{"compound": "NaCr3Se3S2", "space_group": "#11", "method": "PBE", "total magnetic moment per atom [μ_B/atom]": 0.00}
{"compound": "Na2MnH2O", "space_group": "#14", "method": "r²SCAN", "total magnetic moment per atom [μ_B/atom]": 0.00}
{"compound": "NaCaY2F9", "space_group": "P63", "method": "r²SCAN", "total magnetic moment per atom [μ_B/atom]": 0.00}
{"compound": "P4S14", "space_group": "P-1", "method": "r²SCAN", "total magnetic moment per atom [μ_B/atom]": 0.00}
{"compound": "CsMo2Br7", "space_group": "#42", "method": "rev-vdW-DF2", "total magnetic moment per atom [μ_B/atom]": 0.00}
{"compound": "K4FeO3", "space_group": "#146", "method": "r²SCAN+rVV10", "total magnetic moment per atom [μ_B/atom]": 0.50}
{"compound": "Ca3PbN", "space_group": "#221", "method": "r²SCAN", "total magnetic moment per atom [μ_B/atom]": 0.09}
{"compound": "(H3O)Cl3·H2O", "space_group": "#7", "method": "r²SCAN", "total magnetic moment per atom [μ_B/atom]": 0.00}
{"compound": "LaUSb2S2", "space_group": "#129", "method": "r²SCAN", "remark": "the magnetic order is undecided", "total magnetic moment per atom [μ_B/atom]": 0.47}
{"compound": "Zr5CSb3", "space_group": "#193", "method": "r²SCAN", "total magnetic moment per atom [μ_B/atom]": 0.00}
{"compound": "ordered PdIn0.5Ga0.5", "space_group": "#194", "method": "r²SCAN", "total magnetic moment per atom [μ_B/atom]": 0.00}
{"compound": "CsMg2Au2", "space_group": "#139", "method": "PBE", "total magnetic moment per atom [μ_B/atom]": 0.00}